DFT results

molybdenum (Im-3m, no. 229), suspended (100)-oriented film, 0.63 nm in thickness,, slab of 4 atomic layers, ordered Cl adlayer (10.1 atoms/nm²) on the top surface by r²SCAN (remark: this method missed its lab check on elements' work functions) → average work function of the top and bottom surfaces 4.33 eV
H-covered Si(001)-2×1, with one Ge atom just under the site, reaction GeH4(g) + H* → GeH3* + H2(g) (exchange with a surface group; the molecule's Ge atom gives one of its own H atoms to the leaving group, and takes the surface's) at a surface Si atom, 2.36 nm² surface cell by r2SCAN+rVV10 → r(Ge-Si), bond formed, in the product geometry 2.37 Å, r(Ge-H), bond formed, in the product geometry 1.53 Å
clean (110) surface of tungsten, reaction HfCp(NMe2)3 → Hf(C5H5)(NMe2)2* + NMe2* (HfCp(NMe2)3 = (cyclopentadienyl)tris(dimethylamido)hafnium) at a full inhibitor layer of ethanol (bound by EtOH → C2H5O* + ½ H2; 6.7 per nm²), less one molecule per cell,, 10 Pa gas pressure, 1.48 nm² cell by transition-state theory on optB88-vdW//r2SCAN+rVV10 (remark: not checked against measurements; a higher saddle may lie on the way; a product has no bond to the surface, and might desorb; an unconfirmed saddle; its electronic state is in doubt; the product can fall back, so it assumes a further step that takes 1 s; the reference layer relaxed to a lower form; with estimated vibrations) → log10 of the net rate per site in s⁻¹ at 150 °C, ignoring competing reactions -37.7, log10 of the net rate per site in s⁻¹ at 250 °C, ignoring competing reactions -32.0, log10 of the net rate per site in s⁻¹ at 350 °C, ignoring competing reactions -29.5
Ru deposition on an Ru(0001) substrate by thermal ALD with sequential exposures to RuF₅ and then (CH₃)₂NNH₂, doses: 10 Pa for 2 s then 100 Pa for 10 s, with 5 s purges by a mean-field microkinetic model on r2SCAN+rVV10//rev-vdW-DF2 (worse than guessing on published processes) (remark: this model missed its lab check; no growth of Ru, with solid C favoured; that may be false, as this functional puts deposition too far uphill) → net GPC (Ru, 200 °C) 0.00 atoms/nm²
hydroxylated α-cristobalite SiO₂(101) with 4.9 single silanols per nm², reaction O-Si(nPr)Cl2* + H → O-Si(nPr)Cl* + HCl (ligand's removal by a hydrogen atom; following O-H* + Si(nPr)Cl3 → O-Si(nPr)Cl2* + HCl; the grafted Si is bonded to one O of the surface), 1.63 nm² surface cell by r2SCAN+rVV10 (remark: not checked against measurements) → ΔE_ads before reaction (negative if bound) -0.04 eV, energy of the separated products relative to the separated reactants 0.41 eV, ΔE_rxn from the separated reactants to the adsorbed products, prior to desorption 0.08 eV, desorption energy of the gas-phase product 0.33 eV
the aqueous cleavage of the Si-N bond of Si(OH)3-NH2 (a cluster model of silicon nitride) by water, 6 further explicit waters, in pure water, associative path by r2SCAN-D4/SMD//B3LYP-D4 (remark: this method missed its lab check; in ωB97M-V/SMD it lies below a neighboring minimum, so is no barrier from that side) → Gibbs free energy change from the isolated reactants to the second transition state (hydrogen transfer) at 25 °C 22.1 kJ/mol, G_rel of the 3rd TS (2 H transfers, T = 25 °C, separated reactants as reference) 19.6 kJ/mol
dissociation of adsorbed W(CO)₄ into adsorbed W(CO)₃ and CO on the Si-terminated (112) surface of tetragonal WSi₂ by r2SCAN+rVV10//rev-vdW-DF2 (remark: this method puts whole depositions too far uphill) → reaction energy with each species adsorbed separately -0.13 eV
tantalum monocarbide (Fm-3m, no. 225), mode I cleavage on (110), interlayer spacing 1.58 Å at the cut, mixed Ta/C termination on both faces by r²SCAN (remark: r2SCAN probably overstates the clean faces' magnetism) → normal traction T_n at rigid opening δ = 1.05 Å 39.9 GPa, normal traction T_n at rigid opening δ = 1.4 Å 27.3 GPa, normal traction T_n at rigid opening δ = 1.9 Å 14.7 GPa, normal traction T_n at rigid opening δ = 2.6 Å 6.33 GPa, normal traction T_n at rigid opening δ = 3.6 Å 1.93 GPa
sapphire (aluminum oxide), pair made of Si on the Al site and an O monovacancy, ground-state structure at each charge state q by r²SCAN (remark: not checked against measurements) → relaxation volume in charge state -1 with the Fermi level at the valence band maximum 7.3 Å³, relaxation volume at charge -1, Fermi level at the bottom of the conduction band -0.6 Å³, slope of defect formation energy vs. (001) biaxial tensile strain, charge state -1, Fermi level at VBM -239 meV/%, strain derivative of the defect formation energy for uniaxial stress along [100] (tensile strain positive), charge state -1, E_F at the VBM, minimum over defect orientations -214 meV/%, max ∂E_form/∂ε for [100] uniaxial stress, tension positive, maximum taken over orientations, charge state q = -1, ε_F = VBM 39 meV/%
Si₃₂P₄O₇₄ model of phosphosilicate glass with one phosphorus atom per eight silicon atoms, one CO molecule, most stable site in a single supercell, center 3.19 Å from the nearest unperturbed host atom, shortest guest–host distance d(C–O) = 3.13 Å, static by r2SCAN+rVV10 (remark: the glass is a bond-switching model) → overall charge on the molecule by Bader partitioning 0.00 e, molecular bond distance d_mol 1.136 Å, Δr_max of the host atoms 0.04 Å, glass deformation energy E_def 0.00 eV
aluminum-doped monoclinic ZrO₂, S.G. P21/c, 6.25% cation-site doping, O-site vacancies 1.56% compensating and 3.12% uncompensated, fully relaxed, single Zr₃₀Al₂O₆₁ SQS by r2SCAN+rVV10 → lattice parameter β of the monoclinic cell 99.2 deg, volume/cation 34.56 Å³
low-density non-crystalline InGaZnO₄ (mass density 5.24 g/cm³), O atom (bonded to 1 Ga and 3 Zn; 3.51 Å from the defect) at an O vacancy (charge 0; the missing O was bonded to 2 In and 2 Zn; nearest metals In at 1.5 Å, Zn at 2.3 Å, In at 2.3 Å, Zn at 3.3 Å and Ga at 3.4 Å) by HSE06 on r2SCAN geometries (remark: such values missed their lab check; a learned potential made the glass) → oxygen-17 quadrupolar coupling C_Q -3.43 MHz
baddeleyite-type hafnia, Co on the Hf site, charge +1, spin 1, about C1 symmetry, nucleus: Hf with 7 O at 2.03 to 2.37 Å, 4.1 Å from the atom with the most spin by HSE (remark: hardly checked against measurements for such a metal; a lower, rearranged state exists; the ground state is unsure; the isotropic part lacks core polarization) → isotropic hyperfine coupling constant of ¹⁷⁷Hf -5.78 MHz, ¹⁷⁷Hf anisotropic hyperfine parameter b (A∥ = a + 2b) -0.36 MHz
dissociative ionization of gaseous AgCl(C₂H₄) to AgCl⁺ + C₂H₄ + 2e⁻ by electron impact by PBE0-D3(BJ)//ωB97X-D3(BJ) (remark: not checked against measurements) → 0 K thermochemical threshold energy 11.06 eV
bare TiN(100), reaction Mo(NtBu)2(NMe2)2 → Mo(NtBu)2(NMe2)* + NMe2* (Mo(NtBu)2(NMe2)2 = bis(tert-butylimido)bis(dimethylamido)molybdenum) at a full inhibitor layer of acetic acid (bound by AcOH → C2H3O2* + ½ H2; 5.6 per nm²), less one molecule per cell,, 1.78 nm² cell by r2SCAN+rVV10 (remark: not checked against measurements; a structure isn't fully relaxed; from a constrained structure, not a true saddle) → E_TS relative to the separated reactants 1.01 eV, E_a from the adsorbed state 2.14 eV, increase in TS energy caused by the inhibitor, relative to the uninhibited surface, each at its best site 4.03 eV
gaseous RhH2Cl, name: chlorodihydridorhodium by CCSD(T)//ωB97X-D3(BJ) (remark: not checked against measurements; a species has a lower, rearranged form; a ground state's spin is unsure) → AIE (cation rearranges) 9.33 eV